{"formula": "gas-phase reaction MgCp2(NH2Me) → MgCp2 + MeNH2", "xc": "PBE0-D3(BJ)", "length of the Mg-N bond to the dissociating ligand before dissociation [angstrom]": 2.125, "Σ(Wiberg-Mayer bond orders) to the leaving ligand": 0.20, "relaxed force constant of the cleaved bond, before cleavage [N/m]": 97, "q_Bader(leaving ligand) in the reactant [e]": -0.02, "D_e (frozen fragment geometries) [kJ mol⁻¹]": 147}
{"formula": "the gas-phase reaction Mg(iPr-fmd)2 → Mg(iPr-fmd) + iPr-fmd", "case": "iPr-fmd: N,N'-diisopropylformamidinato", "xc": "PBE0-D3(BJ)", "length of the Mg-N bond to the dissociating ligand before dissociation [angstrom]": 2.057, "Σ(Wiberg-Mayer bond orders) to the leaving ligand": 0.37, "q_Bader(leaving ligand) in the reactant [e]": -0.86, "D_e (frozen fragment geometries) [kJ mol⁻¹]": 446}